formula	symmetry	system	method	result
Ba3Mn2WO9	P63/mmc	-	PBE+U	lattice parameter a 5.808 Å; unit-cell edge length c 14.43 Å
HfZn2	Fd-3m	on the lattice of HfW2	GGA-PBEsol	D(E) averaged from about 0.2 eV below to about 0.2 eV above E_F 1.179 states/eV per atom
GaSb	-	-	PBE+D3	volume per atom 29.6 A^3/atom
Cu4AlVO8	P2/m	-	LDA	D(E) averaged from about 0.4 eV below to about 0.4 eV above E_F 0.627 states/eV per atom; maximum atom-resolved spin moment 0.000 Bohr magnetons